Calculated properties

a free-standing (001) film of 2 cation layers cut from monoclinic (P21/c) ZrO2, with 2 × (O replaced by 2 F) on each face per 27 Å² cell
functional: r2SCAN+rVV10
remark: not checked against measurements
surface energy (mean of both faces, relative to the crystal and free HF and H2O at 0 K): -1.0 J/m2
energy relative to the bulk monoclinic (P21/c) phase and free HF and H2O at 0 K: -839.2 meV per cation
energy change from the bare film (per O replaced by 2 F, taking up HF and giving off H2O, negative if favorable): -2.533 eV
magnitude of the difference between its faces' vacuum levels: 0.00 eV
change in ionisation energy from the bare film (from the bulk band edge, mean of both faces): 2.49 eV

unsupported 8-cation-layer (011) slab cleaved from ferroelectric o-HfO2 (Pca21), polar axis [001], adsorbed species: OH⁻ (positive face) and H⁺ (negative face), 1 each per 37 Å²
functional: HSE06 on r2SCAN+rVV10 geometries
remark: not checked against measurements
surface energy (mean of both faces, relative to the crystal and free H2O at 0 K): 1.1 J/m2
energy relative to the bulk monoclinic (P21/c) phase and free H2O at 0 K: 399.2 meV per cation
energy of the crystal that it was cut from relative to the bulk monoclinic (P21/c) phase: 72.4 meV per cation

unsupported 5-cation-layer Hf0.5Zr0.5O2 (111) slab cleaved from the monoclinic P21/c phase, alternating planes of hafnium and zirconium, subjected to a biaxial strain of -1.5%, pristine surfaces
functional: LDA on r2SCAN+rVV10 geometries
remark: not checked against measurements
surface energy (mean of both faces, relative to the equally strained crystal): 1.5 J/m2
energy relative to the bulk monoclinic (P21/c) phase without strain: 454.4 meV per cation
energy of the equally strained crystal that it was cut from relative to the bulk monoclinic (P21/c) phase without strain: 0.3 meV per cation
magnitude of the difference between its faces' vacuum levels: 0.03 eV